Computed values

Compound, Symmetry, System, Functional, Remark, Result
orthorhombic Ba2SrCaSb2O, "Immm, No. 71", electrons in the conduction band, HSE06 with spin–orbit coupling, -, Seebeck coefficient at 900 K (doping 1e+18 per cm³) -424 μV/K; Seebeck coefficient at 900 K (doping 1e+19 per cm³) -282 μV/K; Seebeck coefficient at 900 K (doping 1e+20 per cm³) -119 μV/K
hexagonal lanthanum oxysulfide, "P-3m1, No. 164", electrons in the conduction band, r2SCAN with spin–orbit coupling, -, Seebeck coefficient at 900 K (doping 1e+18 per cm³) -777 μV/K; Seebeck coefficient at 900 K (doping 1e+19 per cm³) -579 μV/K; Seebeck coefficient at 900 K (doping 1e+20 per cm³) -382 μV/K; Seebeck coefficient at 900 K (doping 1e+21 per cm³) -196 μV/K
monoclinic MgP2O6 (magnesium metaphosphate), "C2/c, No. 15", valence-band holes, r2SCAN with spin–orbit coupling, -, Seebeck coefficient at 900 K (doping 1e+18 per cm³) 788 μV/K; Seebeck coefficient at 900 K (doping 1e+19 per cm³) 590 μV/K; Seebeck coefficient at 900 K (doping 1e+20 per cm³) 392 μV/K; Seebeck coefficient at 900 K (doping 1e+21 per cm³) 191 μV/K
orthorhombic CdSeO4 (cadmium selenate), "Pmn2_1, No. 31", valence-band holes, r2SCAN with spin–orbit coupling, -, Seebeck coefficient at 900 K (doping 1e+18 per cm³) 906 μV/K; Seebeck coefficient at 900 K (doping 1e+19 per cm³) 707 μV/K; Seebeck coefficient at 900 K (doping 1e+20 per cm³) 509 μV/K; Seebeck coefficient at 900 K (doping 1e+21 per cm³) 311 μV/K
monoclinic Ba(SCN)2 (barium thiocyanate), "C2/c, No. 15", electrons in the conduction band, r2SCAN with spin–orbit coupling, -, Seebeck coefficient at 900 K (doping 1e+18 per cm³) -793 μV/K; Seebeck coefficient at 900 K (doping 1e+19 per cm³) -595 μV/K; Seebeck coefficient at 900 K (doping 1e+20 per cm³) -396 μV/K; Seebeck coefficient at 900 K (doping 1e+21 per cm³) -197 μV/K
kalsilite (KAlSiO4), "P6_3, No. 173", valence-band holes, r2SCAN with spin–orbit coupling, -, Seebeck coefficient at 900 K (doping 1e+18 per cm³) 832 μV/K; Seebeck coefficient at 900 K (doping 1e+19 per cm³) 633 μV/K; Seebeck coefficient at 900 K (doping 1e+20 per cm³) 435 μV/K; Seebeck coefficient at 900 K (doping 1e+21 per cm³) 236 μV/K
tetragonal Ba5Sb2O2, "P4/mmm, No. 123", electrons in the conduction band, HSE06 with spin–orbit coupling, -, Seebeck coefficient at 900 K (doping 1e+18 per cm³) -386 μV/K; Seebeck coefficient at 900 K (doping 1e+19 per cm³) -302 μV/K; Seebeck coefficient at 900 K (doping 1e+20 per cm³) -135 μV/K
monoclinic Ag2TeSe2S, "Cc, No. 9", electrons in the conduction band, r2SCAN with spin–orbit coupling, "The undoped crystal's own electrons and holes change the coefficient by 10 μV/K or more up to 10¹⁹ per cm³ at 900 K, and the second set's often at heavier doping and lower temperature too. Those values hang on the gap, and on giving electrons and holes the same relaxation time. r2SCAN usually makes a gap too narrow. HSE06 gives these bands a gap of 1.24 eV", Seebeck coefficient at 900 K (doping 1e+18 per cm³) -122 μV/K; Seebeck coefficient at 900 K (doping 1e+19 per cm³) -432 μV/K; Seebeck coefficient at 900 K (doping 1e+20 per cm³) -292 μV/K; Seebeck coefficient at 900 K (doping 1e+21 per cm³) -122 μV/K
alpha-lead(II) oxide, -, valence-band holes, HSE06 with spin–orbit coupling, -, Seebeck coefficient at 900 K (doping 1e+18 per cm³) 715 μV/K; Seebeck coefficient at 900 K (doping 1e+19 per cm³) 516 μV/K; Seebeck coefficient at 900 K (doping 1e+20 per cm³) 318 μV/K; Seebeck coefficient at 900 K (doping 1e+21 per cm³) 125 μV/K
Ag2HgSnSe2S2, C2, electrons, r2SCAN with spin–orbit coupling, "The undoped crystal's own electrons and holes change the coefficient by 10 μV/K or more up to 10¹⁸ per cm³ at 600 K and up to 10¹⁹ at 900 K, and the second set's often at heavier doping and lower temperature too. Those values hang on the gap, and on giving electrons and holes the same relaxation time. r2SCAN usually makes a gap too narrow. HSE06 gives these bands a gap of 0.74 eV", Seebeck coefficient at 900 K (doping 1e+18 per cm³) -99 μV/K; Seebeck coefficient at 900 K (doping 1e+19 per cm³) -123 μV/K; Seebeck coefficient at 900 K (doping 1e+20 per cm³) -76 μV/K
HfSnO3, R-3, holes, r2SCAN with spin–orbit coupling, -, Seebeck coefficient at 900 K (doping 1e+18 per cm³) 567 μV/K; Seebeck coefficient at 900 K (doping 1e+19 per cm³) 370 μV/K; Seebeck coefficient at 900 K (doping 1e+20 per cm³) 184 μV/K; Seebeck coefficient at 900 K (doping 1e+21 per cm³) 54 μV/K
tetragonal WOCl4 (tungsten oxytetrachloride), "I4, No. 79", valence-band holes, HSE06 with spin–orbit coupling, "The holes are so heavy that they may hop rather than move in bands, which the calculation assumes", Seebeck coefficient at 900 K (doping 1e+18 per cm³) 897 μV/K; Seebeck coefficient at 900 K (doping 1e+19 per cm³) 699 μV/K; Seebeck coefficient at 900 K (doping 1e+20 per cm³) 501 μV/K; Seebeck coefficient at 900 K (doping 1e+21 per cm³) 304 μV/K
iridarsenite (iridium diarsenide), -, valence-band holes, HSE06 with spin–orbit coupling, -, Seebeck coefficient at 900 K (doping 1e+18 per cm³) 718 μV/K; Seebeck coefficient at 900 K (doping 1e+19 per cm³) 524 μV/K; Seebeck coefficient at 900 K (doping 1e+20 per cm³) 330 μV/K; Seebeck coefficient at 900 K (doping 1e+21 per cm³) 154 μV/K
Zn2Ge3O8, C2/m, electrons, r2SCAN with spin–orbit coupling, -, Seebeck coefficient at 900 K (doping 1e+18 per cm³) -479 μV/K; Seebeck coefficient at 900 K (doping 1e+19 per cm³) -284 μV/K; Seebeck coefficient at 900 K (doping 1e+20 per cm³) -115 μV/K
hexagonal Ba(ClO4)2·3H2O, "P6_3/m, No. 176", electrons in the conduction band, r2SCAN with spin–orbit coupling, -, Seebeck coefficient at 900 K (doping 1e+18 per cm³) -560 μV/K; Seebeck coefficient at 900 K (doping 1e+19 per cm³) -364 μV/K; Seebeck coefficient at 900 K (doping 1e+20 per cm³) -179 μV/K
CuTaO3, R-3, holes, r2SCAN with spin–orbit coupling, "The undoped crystal's own electrons and holes change the coefficient by 10 μV/K or more up to 10¹⁸ per cm³ at 900 K, and the second set's often at heavier doping and lower temperature too. Those values hang on the gap, and on giving electrons and holes the same relaxation time. r2SCAN usually makes a gap too narrow. HSE06 gives these bands a gap of 2.93 eV; The holes are so heavy that they may hop rather than move in bands, which the calculation assumes", Seebeck coefficient at 900 K (doping 1e+18 per cm³) 594 μV/K; Seebeck coefficient at 900 K (doping 1e+19 per cm³) 728 μV/K; Seebeck coefficient at 900 K (doping 1e+20 per cm³) 533 μV/K; Seebeck coefficient at 900 K (doping 1e+21 per cm³) 334 μV/K